Simulation summary

PBEsol + Landauer transport run on Cu at the Σ7 (321)[-111] symmetric tilt grain boundary in fcc Rh, substituting for Rh, 1.23 solute atoms per nm² (remark: the same calculation in r2SCAN missed its lab check on pure metals' clean boundaries; may not be converged) finished: change in specific resistance relative to the clean grain boundary = -0.014 fΩ m², ASR (area-specific resistance) = 0.493 fΩ m², mean electron reflection probability = 53.1 %, area-normalized Landauer conductance = 1.077 ×10¹⁵ S/m²
transition-state theory on optB88-vdW//r²SCAN+rVV10 run on amorphous Al2O3 with 7.2 OH per nm², tricarbonyl(trimethylenemethane)ruthenium adsorbed on a full inhibitor layer of ethanol (bound by EtOH + OH* → C2H5O* + H2O; 5.4 per nm²), less one molecule per cell,, 1.11 nm² cell, gas at 10 Pa (remark: not checked against measurements; one patch of a glass that a learned potential made; the slab has a lower form; with estimated vibrations) finished: log10 θ_eq of the intact molecule at 250 °C, neglecting reactions = -5.4
rev-vdW-DF2 run on surface reaction HCl_ads + O_ads → OH_ads + Cl_ads on Mo(110) (remark: this method missed its lab check; no saddle, as the path falls straight to the products; the top lies below the separated reactants or products) finished: top of the proposed energy profile, referenced to the individually adsorbed reactants = -0.05 eV
r²SCAN ΔSCF on r²SCAN+rVV10 geometries run on SiO2(101) (α-cristobalite, single SiOH: 4.9 nm⁻²), Ga atom (in C2H6GaO; bonded to O and C, and to 2 O of the surface) of the adsorbed product of the step O-GaEt2* + H2O → O-GaEt(OH)* + C2H6 (earlier: GaEt3 binds at O-H and loses Et as C2H6), coverage 0.61 per nm² (remark: its lab check passed, but had no case like this; its calibration, in a metal, may not carry over; the product may have lower forms) finished: Ga 2p3/2 core-level binding energy (CLBE, from the surface's pre-adsorption vacuum level, aligned to one measured peak) = 1123.51 eV
LAK + Landauer transport run on the fcc Ir(111) / 15.6 O atoms per nm² / fcc Ir(111) junction, listed from the bottom up, close-packed rows parallel, the two leads twinned (remark: the same calculation in r2SCAN missed its lab check on sharp joins of pure metals; an idealized interface; a lower structure may exist) finished: ASR (area-specific resistance) = 0.881 fΩ m², mean electron reflection probability = 62.1 %, area-normalized Landauer conductance = 0.7052 ×10¹⁵ S/m²
HSE06 ΔSCF on r²SCAN geometries run on baddeleyite-type HfO2, complex formed by nitrogen replacing oxygen and an oxygen monovacancy, charge -1, on the O site with 4 Hf at 2.14 to 2.25 Å, atom: O with 3 Hf at 2.02 to 2.15 Å and 1 N at 2.56 Å, 2.6 Å from the defect (remark: such values missed their lab check) finished: O 1s BE shift referenced to the same crystallographic site in the pristine host = -0.47 eV, O 1s XPS chemical shift vs. the mean of all oxygen sites in the defect-free crystal = -0.73 eV
DFT (r2SCAN) run on low-density a-InGaZnO4 (ρ = 5.24 g/cm³), In atom (with a share of the trapped electrons; neighbours O at 2.10, 2.20 and 2.29 Å; nearest metal In at 2.74 Å; 4.5 Å from the defect) at interstitial H (charge -1; as a hydroxyl; nearest metals Zn at 2.6 Å, In at 2.7 Å, In at 2.7 Å, Ga at 3.0 Å and Ga at 3.3 Å) (remark: not checked against measurements; a learned potential made the glass; metals trap two of the electrons, and in HSE06 such forms are almost never as stable as charge +1; includes a lasting rearrangement of the glass; without the cell's charged background, about 0.2 eV higher per unit of positive charge; with the core hole its sign may differ) finished: In 1s binding energy shift without final-state effects, relative to the In average in the defect-free film = 0.07 eV, defect-induced initial-state shift in the In 1s binding energy of the same atom = -0.19 eV
ωB97M(2)//PBE0-D3(BJ) run on the gas-phase reaction W(OEt)6 + NH3 → W(NH2)(OEt)5 + EtOH (remark: not checked against measurements; the barrier from the reactants' complex may be much higher) finished: enthalpy of activation at 298 K (one step, relative to separated reactants) = 103.3 kJ mol⁻¹
LAK on r²SCAN geometries run on amorphous 2:1:1 indium-gallium-zinc oxide, O atom (bonded to 1 In, 1 Ga and 1 Zn; 3.25 Å from the defect) at an O vacancy (charge +2; the missing O was bonded to 1 In, 1 Ga and 1 Zn; nearest metals Ga at 2.1 Å, Zn at 2.1 Å, In at 2.3 Å, In at 3.7 Å and In at 3.8 Å) (remark: such values missed their lab check; a learned potential made the glass) finished: NQCC C_Q for ¹⁷O = 5.31 MHz
rev-vdW-DF2 run on BHF2* dissociation to BHF* + F* at the (0001) surface of ruthenium (remark: a reactant or product has no intact minimum) finished: F-B bond length in the transition state (breaking bond) = 2.18 Å, rigid-slab imaginary frequency at the first-order saddle point, given as a positive number = 237 cm⁻¹, net adsorbate charge at the transition state from Bader analysis = -0.59 e, ZPE correction to E_a,fwd = -0.04 eV
r²SCAN-D4//PBE0-D3(BJ) run on gas-phase reaction MgI2 → MgI + I (remark: not checked against measurements) finished: bond dissociation enthalpy at 298 K = 318.9 kJ mol⁻¹
binary-encounter-Bethe (BEB) theory on Hartree-Fock orbitals with an ωB97M-V threshold run on gaseous BF3(PMe3), name: trifluoro(trimethylphosphine)boron (remark: not checked against measurements) finished: total ionisation cross section σ_ion for 12 eV electrons = 0.198 Å², total ionisation cross section σ_ion for 15 eV electrons = 0.645 Å², total ionisation cross section σ_ion for 20 eV electrons = 2.96 Å², total ionisation cross section σ_ion for 30 eV electrons = 7.91 Å², total ionisation cross section σ_ion for 50 eV electrons = 12.8 Å², total ionisation cross section σ_ion for 70 eV electrons = 14.5 Å²
B3LYP-D4/C-PCM with 12 explicit outer waters run on SO3²⁻(aq), singlet; ligand, in any protonation state: sulfite finished: mean number of H-bonds donated by the solute to the outer waters = 0.0, average hydrogen-bond number ⟨N_HB⟩ (donor: outer waters, acceptor: solute) = 8.7
HSE06 (relaxed in HSE06) run on interstitial F in amorphous In-Ga oxide (In:Ga = 1:1), at a site where it rests at charge -1 as a fluoride ion, with F bonded to In at 2.26 Å, In at 2.30 Å, Fermi level at the conduction band minimum, against ½F2 (remark: a learned potential made the glass; not checked against measurements; one site in one model) finished: defect formation energy E^f[X^q] for q = -1 = -2.92 eV
hybrid DFT (HSE06) run on w-AlN, complex formed by boron replacing aluminum and magnesium replacing aluminum, in its lowest form at each charge (remark: its two charges lie on unlike sites or axes; not checked against measurements) finished: transition level ε(0/-1) measured from the VBM = 1.33 eV, pressure coefficient of the (0/-1) charge transition level with respect to the valence band edge = -36 meV/GPa, pressure coefficient of the (0/-1) transition level relative to the conduction band, as depth below the CBM = 80 meV/GPa
HSE06 on r²SCAN geometries run on amorphous InZnO_x (In/Zn = 1/3), Zn atom (bonded to 4 O; 3.64 Å from the defect) at an O vacancy holding two H (charge 0; as two H on metals; the missing O was bonded to 1 In and 3 Zn; nearest metals Zn at 1.9 Å, Zn at 2.1 Å, Zn at 2.2 Å, In at 2.3 Å and Zn at 3.0 Å) (remark: such values missed their lab check; a learned potential made the glass; the sign means little, as η is near 1) finished: ⁶⁷Zn C_Q = -18.1 MHz